Computed values

crystal & space group & system & method & remark & result & experiment \\
\hline
chalcopyrite ZnSiSb2 & - & - & r²SCAN + SOC & The undoped crystal's own electrons and holes change the coefficient by 10 μV/K or more up to 10¹⁹ per cm³ at 900 K, and the second set's often at heavier doping and lower temperature too. Those values hang on the gap, and on giving electrons and holes the same relaxation time. r2SCAN usually makes a gap too narrow. HSE06 gives these bands a gap of 1.02 eV & undoped conductivity over relaxation time (600 K) 0.0091 ×10¹⁸ per Ω m s; undoped conductivity over relaxation time (900 K) 0.17 ×10¹⁸ per Ω m s & - \\
orthorhombic CsBiZnTe3 & Cmcm, #63 & at a temperature of 300 K & r²SCAN+rVV10 & - & frequency below which heat is carried (50%) 28 cm-1; frequency below which heat is carried (90%) 86 cm-1 & - \\
tetragonal Ga4GeSb2Te & I-42m, #121 & at a temperature of 600 K & r²SCAN+rVV10 & - & lattice thermal conductivity (a) 6.2 W/(m K); lattice thermal conductivity (b) 6.2 W/(m K); lattice thermal conductivity (c) 5.6 W/(m K) & - \\
rhombohedral Ba2PCl & R-3m, #166 & electron carriers & r²SCAN + SOC & - & highest power factor over relaxation time (300 K) 11 ×10¹⁰ W/(m K² s); highest power factor over relaxation time (600 K) 30 ×10¹⁰ W/(m K² s); highest power factor over relaxation time (900 K) 54 ×10¹⁰ W/(m K² s) & - \\
tetragonal Ag2BeSnS4 & I-42m, #121 & - & DFT-r2SCAN & signs depend on the cell's orientation & piezoelectric stress coefficient (e14) 0.20 C/m²; piezoelectric stress coefficient (e36) 0.14 C/m² & - \\
SnP2O6F2 & P-3 & - & r²SCAN+rVV10 and r²SCAN & - & electron Frohlich coupling 2.59; electron polaron binding 181 meV; electron polaron mass 1.2 m_e; hole Frohlich coupling 6.90; mean longitudinal polar phonon 67 meV & - \\
monoclinic Ba2Pt3O8 & C2/m, #12 & - & DFT-r2SCAN & - & static permittivity 10.0 & - \\
B-V2O5 & C2/c, #15 & - & DFT-r2SCAN & - & electronic permittivity 7.94; ionic permittivity 84.4; refractive index 2.82; birefringence 0.843; reflectance below the gap 0.227; electronic polarisability 11.9 Å³ per formula unit & V2O5 (Pmmn): electronic permittivity = 4, refractive index = 2.42 \\
rhombohedral Sr4PtO6 & R-3c, #167 & - & DFT-r2SCAN & - & isochoric specific heat at 298 K 0.359 J/(g K) & - \\
cubic MgAg2In & Fm-3m, #225 & - & DFT-r2SCAN & without LO-TO splitting & top optical phonon 203 cm⁻¹ & - \\
M-fergusonite SmNbO4 & - & at a temperature of 300 K & DFT-r2SCAN & - & median free path (heat carriers) 15 nm; median speed (heat carriers) 2.9 km/s; median lifetime (heat carriers) 4.5 ps & - \\
tetragonal AgZn2AlS4 & I-42m, #121 & at a temperature of 300 K & DFT-r2SCAN & - & frequency below which heat is carried in 100 nm grains (50%) 61 cm-1; frequency below which heat is carried in 100 nm grains (90%) 128 cm-1 & - \\
trigonal CaZn2As2 & P-3m1, #164 & free holes & r²SCAN + SOC & The undoped crystal's own electrons and holes change the coefficient by 10 μV/K or more up to 10¹⁸ per cm³ at 900 K, and the second set's often at heavier doping and lower temperature too. Those values hang on the gap, and on giving electrons and holes the same relaxation time. r2SCAN usually makes a gap too narrow. HSE06 gives these bands a gap of 1.18 eV & highest power factor over relaxation time (with a coefficient of at least 100 microvolt per K, 300 K) 4.3 ×10¹⁰ W/(m K² s); highest power factor over relaxation time (with a coefficient of at least 100 microvolt per K, 600 K) 15 ×10¹⁰ W/(m K² s); highest power factor over relaxation time (with a coefficient of at least 100 microvolt per K, 900 K) 34 ×10¹⁰ W/(m K² s) & - \\
orthorhombic Mg3CrN4 & Pmn21, #31 & - & DFT-r2SCAN & - & rms displacement along one axis at 298 K (Mg) 0.080 Å; rms displacement along one axis at 298 K (Cr) 0.058 Å; rms displacement along one axis at 298 K (N) 0.077 Å & - \\
orthorhombic MgHgSe2 & Pmn21, #31 & - & r²SCAN + SOC & The undoped crystal's own electrons and holes change the coefficient by 10 μV/K or more up to 10¹⁸ per cm³ at 900 K, and the second set's often at heavier doping and lower temperature too. Those values hang on the gap, and on giving electrons and holes the same relaxation time. r2SCAN usually makes a gap too narrow. HSE06 gives these bands a gap of 1.31 eV & undoped Seebeck coefficient (600 K) -446 μV/K; undoped Seebeck coefficient (900 K) -312 μV/K & - \\
trigonal GeSiO4 & P3121, #152 & - & DFT-r2SCAN & signs depend on the cell's orientation & ions' part of the Pockels coefficient (r11) -0.10 pm/V; ions' part of the Pockels coefficient (r41) -0.20 pm/V & - \\
trigonal Bi4SnSe7 & P-3m1, #164 & at a temperature of 300 K & r²SCAN+rVV10 & - & lattice thermal conductivity (a) 1.7 W/(m K); lattice thermal conductivity (b) 1.7 W/(m K) & - \\
wolframite-type GaTaO4 & - & at a temperature of 600 K & DFT-r2SCAN & - & median free path (heat carriers) 15 nm; median speed (heat carriers) 3.0 km/s; median lifetime (heat carriers) 4.6 ps & - \\
wurtz-stannite AgCd2GaS4 & - & electron carriers & r²SCAN + SOC & - & highest power factor over relaxation time (300 K) 1.7 ×10¹⁰ W/(m K² s); highest power factor over relaxation time (600 K) 4.5 ×10¹⁰ W/(m K² s); highest power factor over relaxation time (900 K) 8.1 ×10¹⁰ W/(m K² s) & - \\
orthorhombic AgSe3I & Pmna, #53 & at a temperature of 300 K & r²SCAN+rVV10 & - & median free path (heat carriers) 21 nm; median speed (heat carriers) 1.1 km/s; median lifetime (heat carriers) 17 ps & - \\
hexagonal YNbN2 & P63/mmc, #194 & free holes & r²SCAN + SOC & The undoped crystal's own electrons and holes change the coefficient by 10 μV/K or more up to 10¹⁸ per cm³ at 300 K, up to 10¹⁹ at 600 K and up to 10²⁰ at 900 K, and the second set's often at heavier doping and lower temperature too. Those values, of which some even have their sign reversed, hang on the gap, and on giving electrons and holes the same relaxation time. r2SCAN usually makes a gap too narrow. HSE06 gives these bands a gap of 0.35 eV & Seebeck coefficient at 600 K (doping 1e+18 per cm³) 31 μV/K; Seebeck coefficient at 600 K (doping 1e+19 per cm³) 92 μV/K; Seebeck coefficient at 600 K (doping 1e+20 per cm³) 73 μV/K & - \\
hexagonal Zr5Ge3 & P63/mcm, #193 & - & DFT-r2SCAN & - & compliances at 0 K (S11 + S12) 3.14 1/TPa; compliances at 0 K (S13) -0.72 1/TPa; compliances at 0 K (S33) 4.50 1/TPa & - \\
orthorhombic Zn2AlO2N & Cmc21, #36 & free holes & HSE06 + SOC & - & Seebeck coefficient at 600 K (doping 1e+18 per cm³) 723 μV/K; Seebeck coefficient at 600 K (doping 1e+19 per cm³) 525 μV/K; Seebeck coefficient at 600 K (doping 1e+20 per cm³) 332 μV/K; Seebeck coefficient at 600 K (doping 1e+21 per cm³) 178 μV/K & - \\
trigonal CaInAlF6 & P312, #149 & - & DFT-r2SCAN & - & highest polar longitudinal frequency 635 cm-1 & - \\